DFT results

We ran GGA-PBE on a 2D form of TaMoS₄ and found that its mean distance to the nearest neighbour is 2.436 Å, its height between the outermost atoms is 3.124 Å, its lattice constant a is 3.276 Å, its lattice constant b is 5.679 Å and its mean distance from the Ta site to its 6 nearest neighbours is 2.461 Å.
When CrTaS₄ (P6̄m2, No. 187) (+4.5% biaxial strain in the (0001) plane, other dimensions held) is calculated with rev-vdW-DF2, the mean distance to the nearest neighbour is 2.429 Å, the shortest distance from Cr to its first shell of neighbours is 2.377 Å and the longest distance from Cr to its first shell of neighbours is 2.377 Å.
When W₄Mo (R3̄m, No. 166) (+2% biaxial strain in the (0001) plane, other dimensions held) is calculated with GGA-PBEsol, the mean distance to the nearest neighbour is 2.728 Å, the shortest distance from W to its first shell of neighbours is 2.727 Å and the longest distance from W to its first shell of neighbours is 2.776 Å.
When KCdI3 (Pm-3m) (on the lattice of KGeI3) is calculated with r²SCAN, the mean distance to the nearest neighbour is 3.178 Å and the mean distance from the Cd site to its 6 nearest neighbours is 2.935 Å.
When Ce₂SnO₆ (P3̄m1, No. 164) is calculated with GGA-PBEsol (remark: doubtful), the mean distance to the nearest neighbour is 2.252 Å, the lattice constant c is 9.219 Å and the mean distance from the Sn site to its 8 nearest neighbours is 2.240 Å.
When Ga₃AlO₆ (Cm, No. 8) (-2.25% biaxial strain in the (010) plane, other dimensions held) is calculated with GGA-PBEsol, the mean distance to the nearest neighbour is 1.814 Å, the shortest distance from Al to its first shell of neighbours is 1.755 Å and the longest distance from Al to its first shell of neighbours is 1.778 Å.
We ran GGA-PBEsol on Ta₂NbMoC₄ (C2/m, No. 12) (+1.5% biaxial strain in the (100) plane, other dimensions held) and found that its mean distance to the nearest neighbour is 2.209 Å, its shortest distance from Mo to its first shell of neighbours is 2.235 Å and its longest distance from Mo to its first shell of neighbours is 2.245 Å.
When TiHfGe₂Si₂ (C2, No. 5) (on the lattice of TiTaGe2Si2) is calculated with GGA-PBEsol, the mean distance to the nearest neighbour is 2.577 Å and the mean distance from the Hf site to its 14 nearest neighbours is 2.878 Å.
When antifluorite Na2S (Fm-3m) (+1% biaxial strain in the (001) plane, other dimensions held) is calculated with GGA-PBE, the mean distance to the nearest neighbour is 2.859 Å, the shortest distance from Na to its first shell of neighbours is 2.859 Å and the longest distance from Na to its first shell of neighbours is 2.859 Å.
We ran GGA-PBEsol on Cs2LiGaCl6 (P4/mmm) (on the lattice of Cs2LiGaBr6) and found that its mean distance to the nearest neighbour is 2.707 Å and its mean distance from the Cl site to its first shell of neighbours is 2.572 Å.
We ran GGA-PBEsol on SrAl₄ (I4/mmm, No. 139) (+1.6% biaxial strain in the (100) plane, other dimensions held) and found that its mean distance to the nearest neighbour is 2.814 Å, its shortest distance from Sr to its first shell of neighbours is 3.411 Å and its longest distance from Sr to its first shell of neighbours is 3.632 Å.
When a 2D form of molybdenum diselenide is calculated with GGA-PBEsol, the mean distance to the nearest neighbour is 2.515 Å, the height between the outermost atoms is 3.329 Å, the lattice constant a is 3.267 Å and the mean distance from the Mo site to its 6 nearest neighbours is 2.515 Å.
We ran GGA-PBEsol on chalcopyrite InGaP₂ (+3% biaxial strain in the (001) plane, other dimensions held) and found that its mean distance to the nearest neighbour is 2.455 Å, its shortest distance from Ga to its first shell of neighbours is 2.411 Å and its longest distance from Ga to its first shell of neighbours is 2.411 Å.
When CoPdNi₂Si₈ (Cm, No. 8) (+1.6% biaxial strain in the (010) plane, other dimensions held) is calculated with r²SCAN, the mean distance to the nearest neighbour is 2.344 Å, the shortest distance from Si to its first shell of neighbours is 2.319 Å and the longest distance from Si to its first shell of neighbours is 2.974 Å.
We ran r²SCAN on PZT 50/50 (P4mm, No. 99) (+2.4% biaxial strain in the (001) plane, other dimensions held) and found that its mean distance to the nearest neighbour is 2.087 Å, its shortest distance from O to its first shell of neighbours is 1.769 Å and its longest distance from O to its first shell of neighbours is 2.239 Å.
We ran GGA-PBEsol on TaNbAs2O10 (Pm) (on the lattice of TaNbV2O10) and found that its mean distance to the nearest neighbour is 1.843 Å and its mean distance from the As site to its first shell of neighbours is 1.837 Å.
When FeBC (P6₃mc, No. 186) (+1% biaxial strain in the (11-20) plane, other dimensions held) is calculated with GGA-PBE, the mean distance to the nearest neighbour is 1.751 Å, the shortest distance from Fe to its first shell of neighbours is 2.032 Å and the longest distance from Fe to its first shell of neighbours is 2.373 Å.
When Sr₂RuBiO₆ (P4/mmm, No. 123) (on the lattice of Sr2RuNbO6) is calculated with GGA-PBE, the mean distance to the nearest neighbour is 2.127 Å and the mean distance from the Bi site to its 6 nearest neighbours is 2.029 Å.
When CuSbF₂Br₂ (P4mm, No. 99) (on the lattice of CuSbF2Cl2) is calculated with PBE+D3(BJ), the mean distance to the nearest neighbour is 2.345 Å and the mean distance from the Br site to its first shell of neighbours is 2.576 Å.
When NiCu (C2/m) (+1.2% shear strain between [001] and [010]) is calculated with GGA-PBE, the mean distance to the nearest neighbour is 2.479 Å, the shortest distance from Cu to its first shell of neighbours is 2.489 Å and the longest distance from Cu to its first shell of neighbours is 2.566 Å.
When W₄SSe₇ (P3m1, No. 156) (-3% uniaxial strain along [11-20], other dimensions held) is calculated with PBE+D3(BJ), the mean distance to the nearest neighbour is 2.500 Å, the shortest distance from Se to its first shell of neighbours is 2.518 Å and the longest distance from Se to its first shell of neighbours is 2.544 Å.
We ran GGA-PBEsol on CdPt₇ (Fm3̄m, No. 225) (on the lattice of GaPt7) and found that its mean distance to the nearest neighbour is 2.761 Å and its mean distance from the Cd site to its 12 nearest neighbours is 2.761 Å.
When TaSn₂S₃Se₃ (P3m1, No. 156) (on the lattice of VSn2S3Se3) is calculated with PBE+D3(BJ), the mean distance to the nearest neighbour is 2.598 Å and the mean distance from the Ta site to its 6 nearest neighbours is 2.623 Å.
We ran GGA-PBE on HfMo₂Si₂ (I4/mmm, No. 139) (on the lattice of HfNi2Si2) and found that its mean distance to the nearest neighbour is 2.327 Å and its mean distance from the Mo site to its 4 nearest neighbours is 2.337 Å.
We ran r²SCAN on CoNi (P6₃/mmc, No. 194) (on the lattice of CoCu) and found that its mean distance to the nearest neighbour is 2.475 Å and its mean distance from the Ni site to its 12 nearest neighbours is 2.517 Å.
We ran GGA-PBEsol on Ta₂TiN₃ (P6̄, No. 174) (on the lattice of Ta2VN3) and found that its mean distance to the nearest neighbour is 2.042 Å and its mean distance from the Ti site to its 6 nearest neighbours is 2.096 Å.
We ran r²SCAN on Sc₃Co₂Ge₃ (Cmcm, No. 63) (+2% biaxial strain in the (001) plane, other dimensions held) and found that its mean distance to the nearest neighbour is 2.536 Å, its shortest distance from Ge to its first shell of neighbours is 2.332 Å and its longest distance from Ge to its first shell of neighbours is 2.462 Å.
We ran GGA-PBEsol on Ge2Sb2Te5 (Cm) (+2.4% uniaxial strain along [001], other dimensions held) and found that its mean distance to the nearest neighbour is 2.847 Å, its shortest distance from Te to its first shell of neighbours is 2.735 Å and its longest distance from Te to its first shell of neighbours is 3.299 Å.
When Si₅GeN₈ (Cc, No. 9) (+6.75% shear strain between [001] and [010]) is calculated with GGA-PBEsol, the mean distance to the nearest neighbour is 1.743 Å, the shortest distance from Si to its first shell of neighbours is 1.714 Å and the longest distance from Si to its first shell of neighbours is 1.775 Å.
When Ga2AlAs3 (P3m1) (-2.25% biaxial strain in the (0001) plane, other dimensions held) is calculated with GGA-PBEsol, the mean distance to the nearest neighbour is 2.413 Å, the shortest distance from Al to its first shell of neighbours is 2.414 Å and the longest distance from Al to its first shell of neighbours is 2.438 Å.
We ran GGA-PBE on InGaPAs (Pmm2, No. 25) (+2.4% uniaxial strain along [010], other dimensions held) and found that its mean distance to the nearest neighbour is 2.505 Å, its shortest distance from As to its first shell of neighbours is 2.529 Å and its longest distance from As to its first shell of neighbours is 2.647 Å.
We ran r²SCAN on La₂ScAlO₆ (P4/mmm, No. 123) (on the lattice of La2LuAlO6) and found that its mean distance to the nearest neighbour is 2.121 Å and its mean distance from the Sc site to its 6 nearest neighbours is 2.058 Å.